{"formula": "LiAgIn2Te4", "sg": "I-4", "xc": "r2SCAN+rVV10", "shear elastic modulus [GPa]": 12, "elastic modulus (E) [GPa]": 33}
{"formula": "Al4GeSiTe2", "sg": "I-4, No. 82", "xc": "r2SCAN+rVV10", "shear elastic modulus [GPa]": 33, "elastic modulus (E) [GPa]": 83}
{"formula": "SrZn2F6", "sg": "P-31m", "xc": "r²SCAN", "shear elastic modulus [GPa]": 26, "elastic modulus (E) [GPa]": 71}
{"formula": "BaMoO3", "sg": "P6_3/mmc, No. 194", "xc": "r²SCAN", "shear elastic modulus [GPa]": 67, "elastic modulus (E) [GPa]": 172, "experiment": "BaMoO3 (cubic perovskite, Pm-3m): shear modulus 94 GPa"}
{"formula": "Re3Ru2OsB9", "sg": "P-62m, No. 189", "xc": "r²SCAN", "shear elastic modulus [GPa]": 234, "elastic modulus (E) [GPa]": 571}
{"formula": "TlCu3In6GeTe13", "sg": "R3", "xc": "r2SCAN+rVV10", "shear elastic modulus [GPa]": 13, "elastic modulus (E) [GPa]": 35}
{"formula": "AcCuO2", "sg": "R-3m", "xc": "r2SCAN+U", "shear elastic modulus [GPa]": 24, "elastic modulus (E) [GPa]": 67}
{"formula": "Ge5Si", "sg": "Pbam", "xc": "r²SCAN", "shear elastic modulus [GPa]": 53, "elastic modulus (E) [GPa]": 128}
{"formula": "Ga2AlV3O12", "sg": "P-1", "xc": "r²SCAN", "shear elastic modulus [GPa]": 90, "elastic modulus (E) [GPa]": 229}
{"formula": "Ba3MgAu3", "sg": "C2/m", "xc": "r²SCAN", "shear elastic modulus [GPa]": 12, "elastic modulus (E) [GPa]": 32}
{"formula": "Bi2GaAsTe6", "sg": "R-3, No. 148", "xc": "r2SCAN+rVV10", "shear elastic modulus [GPa]": 14, "elastic modulus (E) [GPa]": 35}
{"formula": "HfTi2Cu", "sg": "P4/mmm, No. 123", "xc": "r²SCAN", "shear elastic modulus [GPa]": 36, "elastic modulus (E) [GPa]": 97}